[DFT-LDA] KHSe (I4mm, No. 107): m_e* = 0.35 mₑ
[mBEEF] Na2InRhCl6 (R3): m_e* = 0.85 mₑ
[HSE] Na2PdF3Br (Amm2, No. 38): m_e* = 0.84 mₑ
[TASK] Pb2SnZnS4 (Pm, No. 6): m_e* = 0.57 mₑ